[PET-OMat-S (machine-learned potential)] NbTiCN (space group R3m) (remark: without LO-TO splitting): maximum zone-center phonon frequency (no LO-TO splitting) = 632 cm⁻¹
[HSE06+D3(BJ)] Ga4Te5Se (space group No. 8): calculated VBM–CBM gap = 0.84 eV
[r2SCAN meta-GGA] RbGaH4 (space group F-43m), +1% biaxial strain in the (111) plane, other dimensions held: E_strained − E_unstrained = 0.257 meV per atom, average in-plane normal stress (+ tensile, − compressive) = 0.229 GPa
[optB88-vdW] La8AgAuAl2 (space group I4/mmm) (remark: doubtful: it includes the strain energy of another functional's geometry): ΔE_f = -0.31 eV/atom
[SevenNet-0 (machine-learned potential)] BaPtSnSi2 (space group No. 107): Debye temperature Θ_D from the average sound velocity = 183.1 K
[PET-OMat-S+D3(BJ) (machine-learned potential)] Hg2Cd2Se2TeS (space group P1): isotropic shear modulus μ (Hill approximation) = 12.50 GPa, VRH-averaged elastic modulus E = 34.39 GPa, Poisson's ratio (Voigt–Reuss–Hill average) = 0.376, polycrystalline longitudinal elastic wave velocity v_l = 3.075 km s⁻¹, polycrystalline shear wave velocity = 1.373 km s⁻¹, Debye temperature Θ_D from the average sound velocity = 149.2 K
[mBEEF] Ba2Zn2SiPb (space group No. 187): density of electronic states g(E) within roughly 0.2 eV on either side of the Fermi level = 0.278 states/eV per atom
[HSE06 hybrid DFT] KFePb2O6 (space group No. 146) (remark: not the ground state; doubtful: it relaxed to a cell whose proportions differ from the given one's by over 8%): magnetization M = 0.30 μ_B/atom